| Compound | Space group | System | Functional | Result |
|---|---|---|---|---|
| Al2CuRu | Amm2 | -3% biaxial strain in the (001) plane | DFT-PBE | density of electronic states g(E) within roughly 0.4 eV on either side of the Fermi level 0.332 states/eV per atom |
| C5Ge3Si6Sn2 | P3m1 | +4.5% shear strain between [1-100] and [0001] | GFN1-xTB (tight binding) | density of electronic states g(E) within roughly 0.4 eV on either side of the Fermi level 0.134 states/eV per atom; strain energy 0.038 meV per atom; σ_shear 0.222 GPa |